Calculations on the H3CO–Si–Si(O)(O)–H surface dimer under −1% strain with VASP (PBE, initial state) yield a Si 2p shift of the left atom of 0.47 eV and a Si 2p shift of the right atom of 1.22 eV.